Si4Ge3Sn (Pmm2, orthorhombic), phosphorus incorporated on the silicon sublattice (next to 4 Ge), under +4.5% of biaxial strain in the (010) plane ({110} on the underlying cubic axes), 25% P
functional: revTPSS
theoretical energy separation between the highest filled and lowest empty states: 0.000 eV

chalcopyrite CdGeAs2
functional: SCAN
theoretical energy separation between the highest filled and lowest empty states: 0.103 eV

chalcostibite CuSbS2 (Pnma, orthorhombic), ruthenium incorporated on the copper sublattice, 1 in 8
functional: r²SCAN+rVV10
theoretical energy separation between the highest filled and lowest empty states: 0.139 eV

CdIn4Sb4S (Cm, monoclinic), tellurium incorporated on the antimony sublattice (site 4 of 4), 1 in 12
functional: DFT (PBEsol)
theoretical energy separation between the highest filled and lowest empty states: 0.000 eV